We ran DFT (r2SCAN) on an O atom (bonded to 3 In and 1 Zn; to 2 In and 1 Zn without the defect; 3.29 Å from the defect) at an O vacancy holding one H (charge -1; as H on metal; the missing O was bonded to 2 In and 1 Zn; nearest metals In at 1.9 Å, Zn at 2.2 Å, In at 2.2 Å, Ga at 3.3 Å and Ga at 3.6 Å) in amorphous InGaZnO4 (remark: not checked against measurements; a learned potential made the glass; it may ionize in a larger cell; metals trap two of the electrons, and in HSE06 such forms are almost never as stable as charge +1; includes a lasting rearrangement of the glass; without the cell's charged background, about 0.2 eV higher per unit of positive charge; with the core hole its sign may differ) and found that its ΔE<sub>B</sub>(O 1s, initial state) with respect to the pristine-film O average is 0.06 eV and its O 1s binding energy shift in the initial-state approximation, relative to the same atom without the defect is 0.32 eV.